r²SCAN gives K7Nb(SO4)6 (space group R-3) a mean K Bader volume of 20.5 Å^3, a mean Nb Bader volume of 9.0 Å^3, a mean S Bader volume of 3.7 Å^3 and a mean O Bader volume of 17.7 Å^3.
r²SCAN+U gives KCeC2O6 (space group C2/c, no. 15) a mean K Bader volume of 19.8 Å^3, a mean Ce Bader volume of 17.7 Å^3, a mean C Bader volume of 3.2 Å^3 and a mean O Bader volume of 16.3 Å^3.
r²SCAN predicts that TaNi6Al (space group P63/mmc) has a mean Ta Bader volume of 12.4 Å^3, a mean Ni Bader volume of 12.3 Å^3 and a mean Al Bader volume of 5.2 Å^3.
r²SCAN gives SnPdNiLaAs (space group P4/nmm, no. 129) a mean La Bader volume of 21.8 Å^3, a mean Ni Bader volume of 13.9 Å^3, a mean Pd Bader volume of 21.3 Å^3, a mean Sn Bader volume of 22.7 Å^3 and a mean As Bader volume of 19.7 Å^3.
r²SCAN+rVV10 gives C10H24GaN3 (space group P-1, no. 2) a mean N Bader volume of 10.1 Å^3, a mean H Bader volume of 6.7 Å^3, a mean Ga Bader volume of 11.4 Å^3 and a mean C Bader volume of 8.9 Å^3.
r²SCAN gives CaPdAl9 (space group P63/mmc) a mean Ca Bader volume of 15.4 Å^3, a mean Pd Bader volume of 33.8 Å^3 and a mean Al Bader volume of 16.9 Å^3.
r²SCAN gives ZnAgPdLa (space group R3m, no. 160) a mean La Bader volume of 23.1 Å^3, a mean Pd Bader volume of 23.5 Å^3, a mean Ag Bader volume of 23.2 Å^3 and a mean Zn Bader volume of 16.7 Å^3.
r²SCAN+rVV10 gives Ba2TeBr2 (space group P-3m1, no. 164) a mean Ba Bader volume of 28.8 Å^3, a mean Te Bader volume of 57.0 Å^3 and a mean Br Bader volume of 39.8 Å^3.
r²SCAN predicts that In13Au9Sr4 (space group P-6m2, no. 187) has a mean Sr Bader volume of 20.4 Å^3, a mean Au Bader volume of 28.6 Å^3 and a mean In Bader volume of 22.3 Å^3.
r²SCAN predicts that VPa4O10 (space group R-3m, no. 166) has a mean Pa Bader volume of 15.8 Å^3, a mean V Bader volume of 9.0 Å^3 and a mean O Bader volume of 11.8 Å^3.
r²SCAN gives Sn2Au6Ag (space group C2/m, no. 12) a mean Ag Bader volume of 16.3 Å^3, a mean Au Bader volume of 20.6 Å^3 and a mean Sn Bader volume of 20.0 Å^3.
r²SCAN predicts that Zn6Pt2Ir (space group C2/m, no. 12) has a mean Ir Bader volume of 18.3 Å^3, a mean Pt Bader volume of 19.4 Å^3 and a mean Zn Bader volume of 11.6 Å^3.